When a wurtzite ZnO (10-10) slab model (space group P63mc, 6 cation layers, no substrate) (bare 2×1 supercell of 34 Å² with 1 Be substituting for Zn, dopants in cation layer 2 from the surface) is calculated with PBEsol on r²SCAN+rVV10 geometries (remark: not checked against measurements), the solution energy (taking up wurtzite BeO and giving off wurtzite ZnO) is 0.417 eV per Be and the change in vacuum-level offset upon doping (face nearer the dopants minus far face) is 0.06 eV.